Calculated properties

LDA+SOC gives hcp Re in P63/mmc (+3% biaxial strain in the (10-10) plane) (remark: doubtful) a Fermi velocity averaged over the Fermi surface of 4.725 10⁵ m/s.
DFT-PBE gives Hf2CuAl in Fm-3m a Fermi velocity averaged over the Fermi surface of 2.934 10⁵ m/s.
DFT-PBEsol gives TaMo3 in P4/mmm (on the lattice of WMo3) a Fermi velocity averaged over the Fermi surface of 6.957 10⁵ m/s, an isotropically averaged Drude plasma energy of 8.059 eV, a basal-plane Drude plasma energy ħω_p of 8.051 eV, a ħω_p,c of 8.074 eV, a directionally averaged resistivity–mean free path product of 6.931 10⁻¹⁶ Ω m² and a product of resistivity and electron mean free path in the ab plane of 6.930 10⁻¹⁶ Ω m².
DFT (r2SCAN) gives LaMg3 in Fm-3m (remark: doubtful) a Fermi velocity averaged over the Fermi surface of 6.034 10⁵ m/s.
DFT (LDA) gives L12 Ni3Ge (+2.4% uniaxial strain along [111], other dimensions held) a Fermi velocity averaged over the Fermi surface of 1.616 10⁵ m/s.
DFT-PBE gives NaTl-type LiGa (-1% biaxial strain in the (001) plane) a Fermi velocity averaged over the Fermi surface of 6.260 10⁵ m/s, an E_strained − E_unstrained of 0.351 meV atom⁻¹ and a ⟨σ∥⟩ (tension positive) of -0.491 GPa.
AM05 gives epsilon-TiH2 in I4/mmm (at 3 GPa) (remark: doubtful) a Fermi velocity averaged over the Fermi surface of 2.535 10⁵ m/s.
DFT (r2SCAN) gives Ag2CuIn in I-4m2 (remark: doubtful) a Fermi velocity averaged over the Fermi surface of 13.38 10⁵ m/s.
DFT-PBEsol predicts that B2 LiMg (remark: doubtful) has a Fermi velocity averaged over the Fermi surface of 8.981 10⁵ m/s.
DFT-PBE gives L12 TiPd3 in Pm-3m a Fermi velocity averaged over the Fermi surface of 2.485 10⁵ m/s.
DFT-PBE gives AgCuIn2 in P3m1 (remark: doubtful) a Fermi velocity averaged over the Fermi surface of 9.467 10⁵ m/s.
DFT-PBE gives AgCuAl2 in P3m1 a Fermi velocity averaged over the Fermi surface of 8.624 10⁵ m/s.
DFT (r2SCAN) gives hcp Zn in P63/mmc (+2.4% biaxial strain in the (0001) plane) (remark: doubtful) a Fermi velocity averaged over the Fermi surface of 12.73 10⁵ m/s.
DFT (r2SCAN) gives CsCl-type PdCa in Pm-3m (remark: doubtful) a Fermi velocity averaged over the Fermi surface of 4.994 10⁵ m/s.
DFT (r2SCAN) predicts that CrB-type CaSi (at 8 GPa) (remark: doubtful) has a Fermi velocity averaged over the Fermi surface of 3.589 10⁵ m/s.
SCAN gives Ru2PtNi in P-6m2 a Fermi velocity averaged over the Fermi surface of 3.388 10⁵ m/s.